{"formula": "α-AlF3(01-12) + 1 AlF3", "case": "reaction Al* + F* + Hdmae(g) → Al(dmae)* + HF(g) (dmae = 2-dimethylaminoethoxide) at the added Al atom (originally bonded to 5 F), 1.92 nm² slab cell", "xc": "r²SCAN+rVV10", "remark": "not checked against measurements", "reaction energy of the ligand's uptake [eV]": -1.08}
{"formula": "CaF2(111)", "case": "reaction Ca* + F* + H(Me2amd)(g) → Ca(Me2amd)* + HF(g) (Me2amd = N,N'-dimethylacetamidinate) at a top Ca atom (originally bonded to 7 F), 1.52 nm² slab cell", "xc": "HSE06-D3(BJ)//r²SCAN+rVV10", "remark": "not checked against measurements", "reaction energy of the ligand's uptake [eV]": 1.16}
{"formula": "β-ZrF4(100) with one added ZrF4 unit", "case": "reaction Zr(acnac)* + F* + Hacnac(g) → Zr(acnac)2* + HF(g) (acnac = 4-iminopent-2-en-2-olate) at the added Zr atom (originally bonded to 6 F), 1.54 nm² cell", "xc": "ωB97M-V//r²SCAN+rVV10", "remark": "not checked against measurements", "reaction energy of the ligand's uptake [eV]": -0.65}
{"formula": "fluorinated bixbyite Y2O3(111), with 3.1 F per nm²", "case": "reaction Y* + F* + CH3OH(g) → Y(OCH3)* + HF(g) at a top Y atom (originally bonded to 3 O and 3 F), 1.94 nm² cell", "xc": "HSE06-D3(BJ)//r²SCAN+rVV10", "remark": "not checked against measurements", "reaction energy of the ligand's uptake [eV]": 0.47}
{"formula": "bare bixbyite-type Sc2O3(111)", "case": "reaction Sc(hfac)2* + Hhfac(g) → Sc(hfac)3* + H* (on O) at a top Sc atom (originally bonded to 5 O), 1.67 nm² slab cell", "xc": "ωB97M-V//r²SCAN+rVV10", "remark": "not checked against measurements; a state may be metastable; crowded by its periodic images; the last uptake includes an O atom's return to its site", "reaction energy of the ligand's uptake [eV]": -2.04}